DFT results

PET-OMAD-S (machine-learned potential) predicts that Cd2MgBeTe4 (P-42m) (biaxial ε_∥ = +0.8%, (001) plane) has a volume of 30.7 Å³ per atom.
HISS gives ZrNbRu (I4mm) a volume of 17.5 Å³ per atom.
r2SCAN+SOC gives BiCa (P63/mmc) (biaxial ε_∥ = -0.8%, (0001) plane) a volume of 34.2 Å³ per atom.
PBEsol gives Rh2YGeAs (I4mm) a volume of 17.0 Å³ per atom.